Simulation summary

PBEsol predicts that In$_2$AuAg$_3$MgCa (R$\bar{3}$m) has a mean density of states in a window of roughly ±0.4 eV centred on E$_F$ of 0.317 states/eV per atom. r2SCAN gives Co$_4$Y$_2$Si$_3$P (P4mm) (-2% strain applied along the [110] axis) a calculated band gap of 0.00 eV.